Computed values

GFN1-xTB (tight binding) gives B5N2P2As [I-4m2] a polycrystalline shear wave velocity of 6.618 km/s and a Debye temperature from elastic constants of 1018 K.
MACE-MPA-0 (machine-learned potential) predicts that ZnCd₅S₄Te₂ [P1, triclinic] has a polycrystalline shear wave velocity of 1.768 km/s and a Debye temperature from elastic constants of 194.5 K.
r2SCAN meta-GGA predicts that wurtzite MgS (initial structure: wurtzite) has a polycrystalline shear wave velocity of 3.195 km/s and a Debye temperature from elastic constants of 378.1 K.
DFT (PBEsol) predicts that TaV₂N [C2/m, monoclinic] has a polycrystalline shear wave velocity of 3.395 km/s and a Debye temperature from elastic constants of 491.4 K.
DFT (PBEsol) predicts that Li₂Ga₂Se₃Te [C2, monoclinic] has a polycrystalline shear wave velocity of 1.905 km/s and a Debye temperature from elastic constants of 218.4 K.
SevenNet-0 (machine-learned potential) gives Ca₂TaNbO₇ [Cm, monoclinic] a polycrystalline shear wave velocity of 2.525 km/s and a Debye temperature from elastic constants of 331.4 K.
SevenNet-l3i5 (machine-learned potential) predicts that La₂YTl₃Se₆ [C2/m, monoclinic] has a polycrystalline shear wave velocity of 1.629 km/s and a Debye temperature from elastic constants of 171.0 K.
DFT (PBEsol) predicts that BaRaTe₆ [P4̄, tetragonal] has a polycrystalline shear wave velocity of 1.748 km/s and a Debye temperature from elastic constants of 178.5 K.
DFT (PBEsol) gives Sr₂Ca₂Mg₂SbAsP₂ [Cm, monoclinic] a polycrystalline shear wave velocity of 2.953 km/s, a Debye temperature from elastic constants of 328.4 K and a direction-averaged hole mass mh (harmonic mean) of 0.366 m0.
PET-MAD-S 1.6 (machine-learned potential) predicts that Sc₄Bi₂AsTe [Cmmm, orthorhombic] has a polycrystalline shear wave velocity of 2.423 km/s and a Debye temperature from elastic constants of 273.1 K.
PET-OMat-S (machine-learned potential) predicts that Ni₃WB₄ [Cm, monoclinic] has a polycrystalline shear wave velocity of 3.187 km/s and a Debye temperature from elastic constants of 513.9 K.
DFT (PBEsol) gives Fe₂Cu₃ [I4/mmm, tetragonal] a polycrystalline shear wave velocity of 2.717 km/s and a Debye temperature from elastic constants of 404.3 K.
DFT (PBEsol) gives Cs3RbCu2P2 [Pm] a polycrystalline shear wave velocity of 1.249 km/s and a Debye temperature from elastic constants of 133.6 K.
PET-MAD-S 1.6 (machine-learned potential) gives Ca₂La₂IrRu₃Sn₄ [Fmm2, orthorhombic] a polycrystalline shear wave velocity of 1.971 km/s and a Debye temperature from elastic constants of 225.7 K.
DFT-LDA predicts that CdZn3S2Se2 [Amm2] has a polycrystalline shear wave velocity of 2.340 km/s and a Debye temperature from elastic constants of 280.6 K.
PET-MAD-S 1.6 (machine-learned potential) gives Hf₆Se₅S [P6̄2m, hexagonal] a polycrystalline shear wave velocity of 2.662 km/s and a Debye temperature from elastic constants of 330.7 K.
DFT (PBEsol) gives Be₂ZnCdSe₄ [Pm, monoclinic] a polycrystalline shear wave velocity of 2.514 km/s and a Debye temperature from elastic constants of 304.6 K.
HSE06 hybrid DFT predicts that InAl₅P₃Sb₃ [P3m1, trigonal] has a polycrystalline shear wave velocity of 3.103 km/s and a Debye temperature from elastic constants of 349.1 K.
DFT (PBEsol) gives Sc₂Se₂Te [Immm, orthorhombic] a polycrystalline shear wave velocity of 2.492 km/s and a Debye temperature from elastic constants of 278.0 K.
PET-MAD-S 1.6 (machine-learned potential) gives MgCdSeS [P1, triclinic] a polycrystalline shear wave velocity of 1.960 km/s and a Debye temperature from elastic constants of 224.6 K.
MACE-MPA-0 (machine-learned potential) predicts that TaNb₂V₃Mn₆ [Cmmm, orthorhombic] has a polycrystalline shear wave velocity of 2.985 km/s and a Debye temperature from elastic constants of 423.1 K.
DFT (PBEsol) predicts that Zr2CrN [P-3m1] has a polycrystalline shear wave velocity of 3.428 km/s and a Debye temperature from elastic constants of 457.6 K.
PET-OMat-S (machine-learned potential) predicts that Y₄Se₅S [P1̄, triclinic] has a polycrystalline shear wave velocity of 2.461 km/s and a Debye temperature from elastic constants of 266.4 K.
SevenNet-l3i5 (machine-learned potential) gives CaMg₃Rh₄N₄ [I4/mmm, tetragonal] a polycrystalline shear wave velocity of 2.855 km/s and a Debye temperature from elastic constants of 401.7 K.